First-principles data

At the r2SCAN level, Ca2MoCu (space group Pmma, no. 51) shows a density ρ of 3.99 g/cc, a ΔE vs. competing phases of 395 meV/atom, an E_coh of 3.09 eV atom⁻¹ and a DOS at EF of 0.54 per eV per atom.
According to r2SCAN, KTmAgO2 (space group Pc, no. 7) has a formation enthalpy of -2.4 eV atom⁻¹.
At the r2SCAN+rVV10 level, HfHO (space group P4/nmm, no. 129) shows a formation enthalpy of -2.0 eV atom⁻¹.
According to r2SCAN+DMFT at 600 K with a fixed double counting, paramagnetic, FeCoPd2As2 (space group P-4m2, no. 115) (double counting: fixed, bands: r2scan, kelvin: 600) has a band gap of the paramagnetic state from DMFT of 0.0 eV, a largest screened local moment along one axis from paramagnetic DMFT of 0.73 Bohr magnetons and a largest single-axis instantaneous local moment from dynamical mean-field theory of 1.88 Bohr magnetons.